MnS2Zn (space group Cm) | PET-OMat-S (machine-learned potential) | volume per atom: 21.2 Å³ per atom
B1 hafnium mononitride | DFT (LDA) | elastic constant C44: 130.7 GPa | Poisson's ratio (Voigt–Reuss–Hill average): 0.256 | aggregate compressional wave velocity V_P: 6.197 km s⁻¹ | isotropic aggregate V_S: 3.550 km s⁻¹ | θ_D from elastic constants: 525.6 K; vs lab value: C44 150 GPa (rock salt), Poisson's ratio 0.25 (cubic), Debye temperature 291 K (NaCl type, 298 K, diffraction, X-ray Debye-Waller factors)